Computed values

[LAK on r2SCAN geometries] amorphous InGaZnO_x (In/Ga/Zn molar ratio 5/1/6), O atom (neighbours Zn at 2.05 Å (which has 4 O), In at 2.15 Å (6 O), In at 2.20 Å (5 O), In at 2.31 Å (5 O); 3.27 Å from the defect) at an O vacancy holding one H (charge 0; as H on metal; the missing O was bonded to 1 In, 1 Ga and 2 Zn; nearest metals Ga at 1.6 Å, In at 2.0 Å, Zn at 2.6 Å, Zn at 2.7 Å and Zn at 2.7 Å) (remark: not checked against measurements; a learned potential made the glass; it may ionize in a larger cell; this form is never the stable one in HSE06): isotropic ¹⁷O hyperfine constant a_iso = -58.0 MHz, smallest-magnitude ¹⁷O A-tensor principal component = -48.3 MHz, principal ¹⁷O hyperfine coupling constant of intermediate magnitude = -48.5 MHz, ¹⁷O hyperfine tensor eigenvalue of greatest magnitude = -77.2 MHz
[LAK on r2SCAN geometries] amorphous oxide of Ga and Zn in the atomic ratio 5:1, O atom (neighbours Ga at 1.87 Å (which has 3 O), Ga at 1.90 Å (5 O), Zn at 1.94 Å (3 O); 2.88 Å from the defect) at an O vacancy with one H 2.9 Å away (charge 0; as H on metal; the missing O was bonded to 3 Ga; the metals nearest to the vacant site are Ga at 1.7 Å, Ga at 1.8 Å, Ga at 2.2 Å, Ga at 3.4 Å and Ga at 3.4 Å) (remark: not checked against measurements; a learned potential made the glass; this form is never the stable one in HSE06): isotropic ¹⁷O hyperfine constant a_iso = -73.0 MHz, smallest-magnitude ¹⁷O A-tensor principal component = -58.0 MHz, principal ¹⁷O hyperfine coupling constant of intermediate magnitude = -58.0 MHz, ¹⁷O hyperfine tensor eigenvalue of greatest magnitude = -101 MHz
[LAK on r2SCAN geometries] amorphous In-Ga-Zn oxide (In:Ga:Zn = 2:1:2), O atom (neighbours Ga at 1.96 Å (which has 3 O), Ga at 2.06 Å (5 O), In at 2.16 Å (5 O), Zn at 2.16 Å (5 O); 4.1 Å from the defect) at an O vacancy holding one H (charge 0; as H on metal; the missing O was bonded to 2 Ga and 1 Zn; nearest metals Ga at 1.7 Å, Zn at 1.9 Å, Ga at 2.3 Å, Zn at 3.0 Å and In at 3.4 Å) (remark: not checked against measurements; a learned potential made the glass; it may ionize in a larger cell; this form is never the stable one in HSE06): isotropic ¹⁷O hyperfine constant a_iso = -72.4 MHz, smallest-magnitude ¹⁷O A-tensor principal component = -62.9 MHz, principal ¹⁷O hyperfine coupling constant of intermediate magnitude = -62.9 MHz, ¹⁷O hyperfine tensor eigenvalue of greatest magnitude = -91.6 MHz
[r2SCAN] amorphous InGaZnO_x (In/Ga/Zn molar ratio 4/1/1), O atom (neighbours In at 2.11 Å (which has 5 O), In at 2.11 Å (4 O), In at 2.13 Å (6 O), Zn at 2.23 Å (3 O); 2.64 Å from the defect) at an O vacancy with one H 2.9 Å away (charge 0; as H on metal; the missing O was bonded to 3 In and 1 Zn; the metals nearest to the vacant site are In at 2.1 Å, In at 2.2 Å, Zn at 2.3 Å, In at 2.3 Å and In at 3.6 Å) (remark: not checked against measurements; a learned potential made the glass; it may ionize in a larger cell; this form is never the stable one in HSE06): isotropic ¹⁷O hyperfine constant a_iso = -82.0 MHz, smallest-magnitude ¹⁷O A-tensor principal component = -75.0 MHz, principal ¹⁷O hyperfine coupling constant of intermediate magnitude = -76.0 MHz, ¹⁷O hyperfine tensor eigenvalue of greatest magnitude = -97.0 MHz
[r2SCAN] amorphous InGaZnO_x (In/Ga/Zn molar ratio 10/1/1), O atom (neighbours In at 2.09 Å (which has 5 O), In at 2.13 Å (4 O), In at 2.14 Å (5 O), In at 2.43 Å (7 O); 2.78 Å from the defect) at an O vacancy (charge +1; the missing O was bonded to 2 In and 1 Ga; nearest metals In at 1.8 Å, In at 2.2 Å, Ga at 2.8 Å, In at 3.2 Å and In at 3.5 Å) (remark: not checked against measurements; a learned potential made the glass; it may ionize in a larger cell; this form is never the stable one in HSE06): isotropic ¹⁷O hyperfine constant a_iso = -64.8 MHz, smallest-magnitude ¹⁷O A-tensor principal component = -52.5 MHz, principal ¹⁷O hyperfine coupling constant of intermediate magnitude = -52.9 MHz, ¹⁷O hyperfine tensor eigenvalue of greatest magnitude = -88.8 MHz
[HSE06 on r2SCAN geometries] amorphous oxide of Ga and Zn in the atomic ratio 2:1, O atom (neighbours Ga at 1.84 Å (which has 4 O), Ga at 1.94 Å (4 O), Zn at 2.08 Å (4 O); 2.67 Å from the defect) at an O vacancy holding two H (charge +1; as H2; the missing O was bonded to 2 Ga and 2 Zn; nearest metals Ga at 2.2 Å, Ga at 2.3 Å, Zn at 2.3 Å, Zn at 2.4 Å and Zn at 3.4 Å) (remark: not checked against measurements; a learned potential made the glass; this form is never the stable one in HSE06): isotropic ¹⁷O hyperfine constant a_iso = -70.3 MHz, smallest-magnitude ¹⁷O A-tensor principal component = -62.1 MHz, principal ¹⁷O hyperfine coupling constant of intermediate magnitude = -62.3 MHz, ¹⁷O hyperfine tensor eigenvalue of greatest magnitude = -86.3 MHz
[HSE06 on r2SCAN geometries] amorphous InGaZnO_x (In/Ga/Zn molar ratio 2/3/1), O atom (neighbours In at 2.06 Å (which has 6 O), In at 2.09 Å (4 O), In at 2.12 Å (6 O); 3.33 Å from the defect) at an O vacancy with one H 4.0 Å away (charge 0; as H on metal; the missing O was bonded to 2 In and 2 Ga; the metals nearest to the vacant site are In at 1.7 Å, Zn at 1.8 Å, Ga at 2.2 Å, Ga at 3.2 Å and Ga at 3.6 Å) (remark: not checked against measurements; a learned potential made the glass; it may ionize in a larger cell; this form is never the stable one in HSE06): isotropic ¹⁷O hyperfine constant a_iso = -58.5 MHz, smallest-magnitude ¹⁷O A-tensor principal component = -47.8 MHz, principal ¹⁷O hyperfine coupling constant of intermediate magnitude = -47.9 MHz, ¹⁷O hyperfine tensor eigenvalue of greatest magnitude = -79.6 MHz
[LAK on r2SCAN geometries] amorphous InGaZnO₄, O atom (neighbours Zn at 1.94 Å (which has 3 O), Ga at 1.97 Å (5 O), Zn at 2.10 Å (5 O), In at 2.20 Å (6 O); 3.04 Å from the defect) at an O vacancy with one H 3.5 Å away (charge 0; as H on metal; the missing O was bonded to 1 In, 1 Ga and 2 Zn; the metals nearest to the vacant site are Zn at 1.6 Å, Ga at 2.1 Å, Zn at 2.2 Å, Zn at 2.2 Å and Zn at 3.6 Å) (remark: not checked against measurements; a learned potential made the glass; this form is never the stable one in HSE06): isotropic ¹⁷O hyperfine constant a_iso = -15.5 MHz, smallest-magnitude ¹⁷O A-tensor principal component = -8.7 MHz, principal ¹⁷O hyperfine coupling constant of intermediate magnitude = -8.9 MHz, ¹⁷O hyperfine tensor eigenvalue of greatest magnitude = -28.9 MHz
[HSE06 on r2SCAN geometries] amorphous InGaZnO_x (In/Ga/Zn molar ratio 3/1/2), O atom (neighbours Ga at 1.85 Å (which has 3 O), Zn at 1.95 Å (4 O), In at 2.08 Å (5 O); 3.04 Å from the defect) at an O vacancy with one H 2.2 Å away (charge 0; as H on metal; the missing O was bonded to 2 In and 1 Ga; the metals nearest to the vacant site are Ga at 1.7 Å, In at 2.0 Å, In at 2.4 Å, Ga at 3.4 Å and Zn at 3.5 Å) (remark: not checked against measurements; a learned potential made the glass; this form is never the stable one in HSE06): isotropic ¹⁷O hyperfine constant a_iso = -54.1 MHz, smallest-magnitude ¹⁷O A-tensor principal component = -45.0 MHz, principal ¹⁷O hyperfine coupling constant of intermediate magnitude = -45.6 MHz, ¹⁷O hyperfine tensor eigenvalue of greatest magnitude = -71.7 MHz
[LAK on r2SCAN geometries] amorphous InGaZnO_x (In/Ga/Zn molar ratio 1/4/1), O atom (neighbours Ga at 1.84 Å (which has 4 O), Ga at 1.88 Å (3 O), Ga at 2.12 Å (5 O); 2.75 Å from the defect) at an O vacancy with one H 2.2 Å away (charge 0; as H on metal; the missing O was bonded to 3 Ga; the metals nearest to the vacant site are Ga at 1.6 Å, Ga at 1.7 Å, Ga at 2.4 Å, Ga at 3.7 Å and Ga at 3.7 Å) (remark: not checked against measurements; a learned potential made the glass; this form is never the stable one in HSE06): isotropic ¹⁷O hyperfine constant a_iso = -35.3 MHz, smallest-magnitude ¹⁷O A-tensor principal component = -25.3 MHz, principal ¹⁷O hyperfine coupling constant of intermediate magnitude = -25.6 MHz, ¹⁷O hyperfine tensor eigenvalue of greatest magnitude = -55.0 MHz
[r2SCAN] amorphous In-Ga oxide (In:Ga = 3:1), O atom (neighbours In at 2.13 Å (which has 6 O), In at 2.17 Å (5 O), In at 2.19 Å (5 O), In at 2.27 Å (6 O); 3.29 Å from the defect) at an O vacancy with one H 3.2 Å away (charge 0; as H on metal; the missing O was bonded to 4 In; the metals nearest to the vacant site are In at 1.9 Å, In at 2.0 Å, In at 2.4 Å, In at 3.8 Å and In at 3.8 Å) (remark: not checked against measurements; a learned potential made the glass; it may ionize in a larger cell; this form is never the stable one in HSE06): isotropic ¹⁷O hyperfine constant a_iso = -48.3 MHz, smallest-magnitude ¹⁷O A-tensor principal component = -41.6 MHz, principal ¹⁷O hyperfine coupling constant of intermediate magnitude = -41.8 MHz, ¹⁷O hyperfine tensor eigenvalue of greatest magnitude = -61.5 MHz